First-principles data

Co2KAs2 (I4/mmm, no. 139)
functional: r²SCAN
electron-phonon resistivity at 300 K: 23.3 micro-ohm cm

Ga2ZnHf (I4/mmm, no. 139)
functional: r²SCAN
electron-phonon resistivity at 300 K: 21.3 micro-ohm cm

ZrScCN (R3m, no. 160)
functional: r²SCAN
electron-phonon resistivity at 300 K: 44.5 micro-ohm cm

Na2Li2Zn15 (R-3m)
functional: r²SCAN
electron-phonon resistivity at 300 K: 18.3 micro-ohm cm

Heusler Zn2AuAg
functional: r²SCAN
electron-phonon resistivity at 300 K: 6.6 micro-ohm cm

RhLu6N4 (I4/mmm, no. 139)
functional: r²SCAN
electron-phonon resistivity at 300 K: 17.6 micro-ohm cm

Ni2Be2Si (P3m1)
functional: r²SCAN
electron-phonon resistivity at 300 K: 9.9 micro-ohm cm

Sc3S4 (Cmmm, no. 65)
functional: GGA-PBEsol
electron-phonon resistivity at 300 K: 21.3 micro-ohm cm

ScV2MoC3H (R3m, no. 160)
functional: r²SCAN
electron-phonon resistivity at 300 K: 86.4 micro-ohm cm

Ni2HoSi2 (I4/mmm, no. 139)
functional: r²SCAN
electron-phonon resistivity at 300 K: 17.0 micro-ohm cm

TbB2C2 (P4/mbm, no. 127)
functional: GGA-PBEsol
electron-phonon resistivity at 300 K: 14.5 micro-ohm cm

Na2CaAu2 (P42/mnm)
functional: r²SCAN
electron-phonon resistivity at 300 K: 29.0 micro-ohm cm